Simulation summary

At the r2SCAN+rVV10 level, a shorted capacitor of polar (Pca21) Hf0.5Zr0.5O2 (001) between Mo(110) electrodes (8 cation planes thick, ordered alloy, bcc Mo strained to fit the film, abrupt single-domain model, polarization counted from cubic fluorite, with 1/2 F added for each outermost cation at its top interface, polarized toward the top interface, at the interface that the polarization points toward) (remark: not checked against measurements) shows a number of contacts from film Hf to electrode Mo, normalized by interface area of 12.6 per nm², a shortest Hf(film)–Mo(electrode) distance of 3.00 angstrom and an avg. contact length, film Hf to electrode Mo of 3.34 angstrom.